Computed values

r²SCAN+SOC run on Nb2VAu intermetallic (space group P4/mmm) finished: mean atomic volume = 16.7 Å^3/atom
r2SCAN run on Hf6FeCo2N6 (space group Fmmm) finished: mean atomic volume = 11.5 Å^3/atom
PBEsol run on CdSnPAs (space group I2_12_12_1) finished: mean atomic volume = 26.4 Å^3/atom
PBEsol run on La4SnSe3 (lanthanum tin selenide) (space group I4/mmm) finished: mean atomic volume = 29.0 Å^3/atom
r2SCAN run on ZrCoSi (zirconium cobalt silicide) (space group Cmcm) finished: mean atomic volume = 14.6 Å^3/atom
HSE06 run on Pt5CdSi (space group P4/mmm) finished: mean atomic volume = 15.8 Å^3/atom
rSCAN run on Be2SeTe (space group I-42d) finished: mean atomic volume = 19.8 Å^3/atom
PBEsol run on CdZnTe2 (space group P3m1) finished: mean atomic volume = 31.0 Å^3/atom
PBEsol run on La4GeP2Se (space group P-1) finished: mean atomic volume = 27.6 Å^3/atom
PBEsol run on Cd2HgSSe2 (space group P3m1) finished: mean atomic volume = 27.2 Å^3/atom
r²SCAN+SOC run on Zr2TaGe2 (zirconium tantalum germanide) (space group P4/mbm) finished: mean atomic volume = 18.4 Å^3/atom
PBEsol run on Hf8InGaAl2N4 (space group Imm2) finished: mean atomic volume = 15.5 Å^3/atom
r2SCAN run on Hf3Rh2PdGaAl2 (space group Amm2) finished: mean atomic volume = 16.9 Å^3/atom
PBEsol run on Ta3Nb5N12 (space group Pm) finished: mean atomic volume = 9.8 Å^3/atom
SevenNet-l3i5 (machine-learned potential) run on MoSi2-type Au2Al finished: mean atomic volume = 16.9 Å^3/atom
PET-MAD-S 1.6 (machine-learned potential) run on In5P2As3 (space group C2) finished: mean atomic volume = 27.3 Å^3/atom
SevenNet-l3i5 (machine-learned potential) run on Zr2Ni4AlSb (zirconium nickel aluminum antimonide) (space group C2/m) finished: mean atomic volume = 15.5 Å^3/atom
r2SCAN run on V6AlN (vanadium aluminum nitride) (space group R-3) finished: mean atomic volume = 12.7 Å^3/atom
BEEF-vdW run on Ru6CoRhAl8 intermetallic (space group Cmmm) finished: mean atomic volume = 13.4 Å^3/atom
PET-MAD-S 1.6 (machine-learned potential) run on LaY2Lu3N6 (lanthanum yttrium lutetium nitride) (space group C2/m) finished: mean atomic volume = 14.5 Å^3/atom
r2SCAN run on LaSb2 (lanthanum antimonide) (space group P4/nmm) (remark: doubtful: it relaxed to a cell whose proportions differ from the given one's by over 8%) finished: mean atomic volume = 31.1 Å^3/atom
HSE06 run on Sr2CaV2O8 (space group Cm) finished: mean atomic volume = 13.8 Å^3/atom
PBEsol run on Ba4Ti4P7N (space group I-42m) finished: mean atomic volume = 23.3 Å^3/atom
r2SCAN run on Zr3TiCo4Ge4 (zirconium titanium cobalt germanide) (space group Pm) finished: mean atomic volume = 14.9 Å^3/atom
r2SCAN run on Fe2MnGeN (space group I4/mcm) (remark: not the ground state; doubtful) finished: mean atomic volume = 11.7 Å^3/atom
SevenNet-l3i5 (machine-learned potential) run on Pd3Cd intermetallic (space group Pm-3m) finished: mean atomic volume = 16.5 Å^3/atom
PET-MAD-S 1.6 (machine-learned potential) run on MgPdGa intermetallic (space group Pnma) finished: mean atomic volume = 16.6 Å^3/atom
PBEsol run on Ti7Fe6 intermetallic (space group R-3m) finished: mean atomic volume = 13.2 Å^3/atom
PBEsol run on Cd4HgO5 (cadmium mercury oxide) (space group C2/m) finished: mean atomic volume = 13.1 Å^3/atom
PET-OMat-S+D3(BJ) (machine-learned potential) run on ScPS4 (space group P-1) finished: mean atomic volume = 21.2 Å^3/atom
MACE-MPA-0 (machine-learned potential) run on Ag2GeO3 (space group Cmc21) finished: mean atomic volume = 15.0 Å^3/atom
r2SCAN run on Y6CoBr10 (space group P-1) finished: mean atomic volume = 31.4 Å^3/atom